DFT results

Zn₂SSe (R3m), [0001] axis strained uniaxially by +1.6% by DFT-PBE => strain energy Es 1.585 meV per atom, stress along the uniaxial loading direction (positive for tension) 1.396 GPa
fluorite-type CoSi2 (Fm-3m), -1.5% biaxial strain in the (111) plane, other dimensions held by SevenNet-l3i5 (machine-learned potential) => strain energy Es 7.561 meV per atom, direction-averaged in-plane stress σip (positive for tension) -6.501 GPa